Simulation summary

Compound & Symmetry & Case & Functional & Result \\
\hline
ZnAl$_{4}$Sb$_{4}$S & R3m, rhombohedral & [0001], [1$\bar{1}$00] shear strain component = +3.38% & DFT-HSE06 & mean nearest-neighbor separation 2.556 Å; distance from zinc to the closest atom in its first coordination shell 2.563 Å; longest Zn bond length in the first coordination shell 2.650 Å \\
TaNi2Ag & P4/mmm & on the lattice of VNi2Ag & DFT-r2SCAN & mean nearest-neighbor separation 2.598 Å; mean distance between the tantalum site and the 12 closest atoms 2.612 Å \\
TaNiGa & F-43m & +2% biaxial strain in the (001) plane, other dimensions held & DFT-HSE06 & mean nearest-neighbor separation 2.499 Å; distance from gallium to the closest atom in its first coordination shell 2.499 Å; longest Ga bond length in the first coordination shell 2.499 Å \\
Y$_{2}$CBr$_{2}$ & R$\bar{3}$m, rhombohedral & [11$\bar{2}$0], [0001] shear strain component = +3.6% & HSE06+D3 & mean nearest-neighbor separation 2.671 Å; distance from bromine to the closest atom in its first coordination shell 2.882 Å; longest Br bond length in the first coordination shell 2.888 Å \\
AgGaSeTe & I2$_{1}$2$_{1}$2$_{1}$, orthorhombic & with the lattice vectors of AgInSeTe & DFT-r2SCAN & mean nearest-neighbor separation 2.645 Å; mean distance between the gallium site and the 4 closest atoms 2.613 Å \\
Hf$_{2}$WTiSi$_{4}$ & Pmm2, orthorhombic & with the lattice vectors of Nb$_{2}$WTiSi$_{4}$ & DFT-r2SCAN & mean nearest-neighbor separation 2.589 Å; mean distance between the hafnium site and the 12 closest atoms 2.863 Å \\
Pt$_{3}$Cd & Cmmm, orthorhombic & with the lattice vectors of Pt$_{3}$In & DFT-r2SCAN & mean nearest-neighbor separation 2.809 Å; mean distance between the cadmium site and the 12 closest atoms 2.855 Å \\
AgAuSn2 & P4/mmm & on the lattice of AgInSn2 & DFT-r2SCAN & mean nearest-neighbor separation 3.157 Å; mean distance between the gold site and the 12 closest atoms 3.174 Å \\